DFT results

indium monosulfide, Sb(S) in a sheet, doped with 5.56% antimony
functional: DFT-PBE
remark: doubtful
ionization energy: 6.04 eV

15R-ZnS (space group R3m), (11-20) surface, 5.8 Å film
functional: DFT-PBE
theoretical VBM–CBM gap: 2.60 eV
experiment: bulk ZnS (sphalerite, F-43m): band gap = 3.6 eV (at Γ)